Simulation summary

amorphous In-Ga-Zn oxide (In:Ga:Zn = 2:1:3), O atom (neighbours Zn at 1.98 Å (which has 4 O), Zn at 1.98 Å (4 O), Zn at 2.09 Å (4 O), In at 2.10 Å (5 O); 2.54 Å from the defect) at an O vacancy (charge +2; the missing O was bonded to 1 In, 1 Ga and 2 Zn; nearest metals Zn at 2.1 Å, Zn at 2.3 Å, In at 2.4 Å, Ga at 2.4 Å and Zn at 3.3 Å), 1 eV broadening, energy scale calibrated to ZnO's measured peak | LAK with a full core hole on r²SCAN geometries (remark: such values missed their lab check; a learned potential made the glass) | onset of the O K-edge absorption (where the cross-section reaches 0.25 Mb) 531.48 eV | centroid of the O K-edge absorption (over 528 to 548 eV) 538.35 eV | peak energy of the O K-edge absorption (1st of 4 peaks) 533.6 eV | peak energy of the O K-edge absorption (2nd of 4 peaks) 535.3 eV | peak energy of the O K-edge absorption (3rd of 4 peaks) 537.7 eV | peak energy of the O K-edge absorption (4th of 4 peaks) 541.7 eV
outward diffusion of N at the Si-terminated ZrSi2(021) surface, axes c < a < b, 1.6 N atoms/nm², from its most stable site 2.58 to 5.16 Å deep to that up to 2.58 Å deep | r²SCAN+rVV10 on rescaled rev-vdW-DF2 geometries (remark: not checked against measurements; not the effective barrier, as the route passes a lower minimum that would trap the atom) | energy of the saddle point relative to the starting site (without zero-point energy) 0.51 eV